Calculated properties

C28H2O2N28S12 (No. 2) by HSE06+D3 -> net moment 0.00 μB per atom
Sc2SnO5 (P63/mmc) by r2SCAN+rVV10 -> net moment 0.00 μB per atom
Y9Sb7O24 (No. 160) by r2SCANh -> net moment 0.00 μB per atom
AgCuPtS2 (P2) by r2SCAN+rVV10 -> net moment 0.00 μB per atom
CoCa3O4 (No. 47) by r²SCAN -> net moment 0.00 μB per atom
RbPoO3 (Pm-3m) by r²SCAN -> net moment 0.00 μB per atom
YSe2F (No. 125) by r2SCAN+rVV10 -> net moment 0.00 μB per atom
Zr2SbAsTe2 (No. 59) by r²SCAN -> net moment 0.00 μB per atom